Simulation summary

Formula & Space group & Case & Method & Remark & Substitutional energy [eV] \\
\hline
cadmium indium oxide & I4$_{1}$/amd & Bi incorporated on the Cd sublattice, site fraction 1/4 & r²SCAN & - & 1.59 \\
CaCrNiAs$_{2}$ & I$\bar{4}$m2 & Mo incorporated on the Cr sublattice, site fraction 1/5 & MACE-MPA-0 (machine-learned potential) & - & 0.30 \\
CsMg$_{4}$Bi$_{3}$ & P4/mmm & Zn incorporated on the Mg sublattice, site fraction 1/16 & vdW-DF & doubtful: it includes the strain energy of another functional's geometry & 0.81 \\
Mg$_{2}$PdO$_{4}$ & Cmmm & Pt incorporated on the Pd sublattice, site fraction 1/4 & PBEsol & - & -0.22 \\
MgLa$_{2}$InN & P4/mmm & Pb incorporated on the Mg sublattice, site fraction 1/6 & HSE06 & - & 0.48 \\
Ba8Pd3Cu & R-3m & Li substituting for Pd, 1 in 6 & PET-MAD-S 1.6 (machine-learned potential) & - & 1.95 \\
CaAgGe2 & Pnma & Hf substituting for Ca, 1 in 8 & r2SCAN+SOC & doubtful: it includes the strain energy of another functional's geometry & 1.90 \\
pentatantalum trisilicide & Fmmm & Pb incorporated on the Ta sublattice (11-fold site), site fraction 1/20 & r²SCAN & - & 4.83 \\
In2GaAlSb4 & P-4m2 & Tl substituting for In (site 2 of 3), 1 in 8 & LDA & doubtful: it includes the strain energy of another functional's geometry & 0.55 \\
Nb$_{2}$V$_{3}$Al & R$\bar{3}$m & Mo incorporated on the vanadium sublattice, site fraction 1/12 & LDA & doubtful: it includes the strain energy of another functional's geometry & -0.19 \\
Ca3Ir4Sn4 & I-42m & Cd substituting for Sn, 1 in 12 & HSE06 & - & 1.46 \\
B-type Sc2O3 & C2/m & Ti substituting for Sc (site 2 of 3), 1 in 18 & HSE06 & doubtful: it includes the strain energy of another functional's geometry & 1.80 \\
Ag$_{2}$CdSnS$_{4}$ & Pmn2$_{1}$ & Pb incorporated on the Ag sublattice, site fraction 1/8 & SevenNet-0 (machine-learned potential) & - & -0.44 \\
gadolinium orthovanadate & I4$_{1}$/amd & Eu incorporated on the Gd sublattice, site fraction 1/6 & r²SCAN & doubtful: the run may have ended in a false, metastable or unconverged electronic or spin state & 1.78 \\
TaCr$_{2}$ & Fd$\bar{3}$m & Nb incorporated on the Cr sublattice, site fraction 1/16 & r²SCAN & - & 0.46 \\
SiO2 & P1 & V substituting for Si (site 2 of 4), 1 in 16 & r²SCAN & doubtful: it includes the strain energy of another functional's geometry & 2.11 \\
6R-CaSi2 & R-3m & Na substituting for Ca, 1 in 8 & OFR2 & doubtful: it includes the strain energy of another functional's geometry & 1.17 \\
YAu2Si2 & I4/mmm & Al substituting for Si, 1 in 10 & r²SCAN & - & -0.35 \\
aluminium nitride & - & Ge incorporated on the N sublattice, site fraction 1/24 & LDA & doubtful: it includes the strain energy of another functional's geometry & 8.94 \\
In$_{7}$AlAs$_{3}$Sb$_{5}$ & P3m1 & Sn incorporated on the Al sublattice, site fraction 1/4 & r2SCAN+D3(BJ) & doubtful: it includes the strain energy of another functional's geometry & 0.69 \\
Pd2In & Pnma & Pt substituting for Pd (site 1 of 2), 1 in 16 & PBEsol & - & 0.16 \\
FeSi2 & P4/mmm & Os substituting for Fe, 1 in 8 & PBEsol & - & 0.96 \\
monoclinic sodium hexafluoroscandate & - & Ti incorporated on the Sc sublattice, site fraction 1/4 & PBEsol & - & 2.63 \\
Y$_{3}$Pt$_{2}$Au$_{3}$ & P31m & Gd incorporated on the Y sublattice, site fraction 1/9 & SevenNet-0 (machine-learned potential) & - & 0.07 \\
KTlS$_{3}$ & Cc & Te incorporated on the S sublattice (next to 2 S), site fraction 1/18 & r²SCAN & - & 0.01 \\
stannite Cu$_{2}$CdSnTe$_{4}$ & - & Mn incorporated on the Cd sublattice, site fraction 1/4 & r2SCAN+rVV10 & - & -0.06 \\
In$_{5}$AlP$_{3}$As$_{3}$ & P1 & Si incorporated on the P sublattice (site 3 of 3), site fraction 1/6 & r²SCAN & - & 2.03 \\
Rh3Al & P4/mbm & Pb substituting for Al, 1 in 8 & MACE-MPA-0 (machine-learned potential) & - & 2.60 \\
CsCl-type IrAl & - & Ge incorporated on the Ir sublattice, site fraction 1/16 & BEEF-vdW & - & 3.36 \\
rhombohedral BiAlO3 & R3c & Se substituting for Bi, 1 in 8 & HSE06 & doubtful: it includes the strain energy of another functional's geometry & 4.31 \\
scandium monotelluride & P6$_{3}$/mmc & Cd incorporated on the Sc sublattice, site fraction 1/16 & PET-MAD-S 1.6 (machine-learned potential) & - & 1.91 \\
Al$_{2}$SnWO$_{8}$ & Cm & Bi incorporated on the Sn sublattice, site fraction 1/4 & r²SCAN & - & 3.26 \\